With r²SCAN+SOC, we obtain for a neutral vacant Pd site (VPd) (next to 4 Hf and 8 Pd) in HfPd5Cu2 (space group C2/m, no. 12) (32-atom supercell) a density of states within about 0.4 eV of the Fermi level of 0.289 states/eV per atom.

Calculations on Mg3CdHgSeTe4 (space group Cm, no. 8) with r2SCAN yield a transverse speed of sound in a polycrystal of 1.686 km/s and an elastic Debye temperature of 175.8 K.

With HSE06, we obtain for MnNi3Ga (space group C2/c) a theoretical band gap of 0.00 eV.

Calculations on a Ti-for-W substitution (TiW) in 2H-tungsten(IV) telluride (space group P63/mmc, no. 194) (25% Ti doping) with PBE0 (remark: doubtful) yield a theoretical gap between filled and empty levels of 0.000 eV.